DFT results

At the HSE06 level, a (110) slab of RbAgC2 (P4/mmm, #123) (15.8 Å thin film) shows a surface energy γ of 0.13 J/m².
According to WC, a (100) slab of ordered InP0.2As0.8 (I4/mmm, #139) (6.0 Å thin film) (remark: doubtful: it includes the strain energy of another functional's geometry) has a surface energy γ of 0.77 J/m².
At the HISS level, a (10-10) slab of CoAl5 (P-3m1, #164) (12.1 Å thin film) (remark: doubtful: it includes the strain energy of another functional's geometry) shows a surface energy γ of 1.04 J/m².
According to PET-MAD-S 1.6 (machine-learned potential), a (010) slab of La3Bi7 (Cmmm, #65) (13.1 Å thin film) has a surface energy γ of 0.55 J/m².
According to EAM (force field), the (100) surface of Ag2Al (C2/m) (4.9 Å film) has a surface energy γ of 1.07 J/m².
At the r2SCAN level, a (110) slab of CrFeSb4 (P2/m, #10) (5.5 Å thin film) shows a surface energy γ of 0.62 J/m².
At the PBEsol level, a (10-11) slab of Au6Zn8Ga (R-3, #148) (11.9 Å thin film) (remark: doubtful: the cells may differ in a second way, such as a distortion that only some of them made, so their differences needn't come from the stated change) shows a surface energy γ of 0.99 J/m².
According to PBEsol, the (100) surface of TiAg4 (I4/m) (9.6 Å film) has a surface energy γ of 1.81 J/m².
At the HISS level, a (001) slab of Hf2Zn3 (Cmcm, #63) (6.3 Å thin film) (remark: doubtful: it includes the strain energy of another functional's geometry) shows a surface energy γ of 1.84 J/m².
At the HISS level, a (10-10) slab of Ra2SrPo3 (P-3m1, #164) (13.1 Å thin film) (remark: doubtful: it includes the strain energy of another functional's geometry) shows a surface energy γ of 0.67 J/m².
According to r2SCAN, the (100) surface of Fe3Al2 (Fdd2) (8.6 Å film) (remark: doubtful: it includes the strain energy of another functional's geometry) has a surface energy γ of 1.76 J/m².
At the MS0 level, a (11-20) slab of ordered InP0.25As0.25Sb0.5 (P3m1, #156) (11.0 Å thin film) (remark: doubtful: it includes the strain energy of another functional's geometry) shows a surface energy γ of 0.39 J/m².
According to r2SCAN, a (100) slab of Ge9C (Imm2, #44) (7.7 Å thin film) has a surface energy γ of 1.03 J/m².
At the PET-OMAD-S (machine-learned potential) level, a (100) slab of Pd3S (Cmcm, #63) (7.3 Å thin film) shows a surface energy γ of 1.46 J/m².
According to LDA, the (11-20) surface of Pb2O3 (R-3) (8.6 Å film) (remark: doubtful: it includes the strain energy of another functional's geometry) has a surface energy γ of 0.83 J/m².
According to PBEsol, a (110) slab of CoPt2Cu (P4/mmm, #123) (5.7 Å thin film) has a surface energy γ of 2.43 J/m².
At the r2SCAN level, a (110) slab of InSn2Sb (I-42d, #122) (7.0 Å thin film) shows a surface energy γ of 0.51 J/m².
According to HISS, a (11-20) slab of LaPd2Ga (R-3m, #166) (13.1 Å thin film) (remark: doubtful: it includes the strain energy of another functional's geometry) has a surface energy γ of 1.18 J/m².
At the MACE-MPA-0+D3(BJ) (machine-learned potential) level, the (100) surface of NaCuZrTe3 (Pnma) (22.1 Å film) shows a surface energy γ of 0.40 J/m².
According to r2SCAN+D3(BJ)-ATM, a (11-20) slab of Na2TiTeO6 (R-3, #148) (8.1 Å thin film) has a surface energy γ of 1.37 J/m².
At the AM05 level, a (001) slab of LaTiO3 (C2/m, #12) (11.7 Å thin film) (remark: doubtful: it includes the strain energy of another functional's geometry) shows a surface energy γ of 1.62 J/m².
At the PBEsol level, the (0001) surface of Er (P63/mmc) (8.6 Å film) shows a surface energy γ of 0.90 J/m².
At the LDA level, a (11-20) slab of CoAuAgSn2 (P3m1, #156) (4.3 Å thin film) (remark: doubtful: it includes the strain energy of another functional's geometry) shows a surface energy γ of 1.03 J/m².
According to r2SCAN, the (10-11) surface of Sc2C (R-3m) (14.1 Å film) has a surface energy γ of 1.64 J/m².